First-principles data

GaAl3P4 (P-43m), rhodium incorporated on the gallium sublattice, an ordered alloy
functional: DD-RSH-CAM
FWHM at room temperature of the luminescence from electron capture by a centre of charge 0: 0.31 eV

YAG (YAG) (Ia-3d), lithium interstitial
functional: DD-RSH-CAM
remark: a lower state may be missing; this method missed its lab check on levels
PL band width W(300 K) for hole capture by the 0 state: 0.68 eV

rhombohedral perovskite lanthanum aluminate, vanadium incorporated on the aluminum sublattice
functional: HSE06
remark: this method missed its lab check on levels
FWHM at room temperature of the luminescence from electron capture by a centre of charge +1: 0.73 eV

magnesium aluminate spinel, yttrium incorporated on the aluminum sublattice
functional: DD-RSH-CAM
FWHM at room temperature of the luminescence from electron capture by a centre of charge +1: 0.83 eV

MgZn7Se8 (F-43m), Zr on Zn's site, an ordered alloy, on the 4b site with 4 Se neighbours at a mean 2.47 Å
functional: HSE06
PL band width W(300 K) for hole capture by the +1 state: 0.32 eV